Calculated properties

- SiGe (F-43m) with Be on 6.25% of the Si sites (1.5×10²¹ cm⁻³), ordered alloy, periodic array of neutral dopants, at the undoped r2SCAN lattice, no spin-orbit coupling: LAK on r2SCAN geometries (remark: the same calculation in HSE06 missed its lab check) hole conductivity effective mass 0.411 mₑ, bare plasma frequency ω$_{p}$ 3.13 eV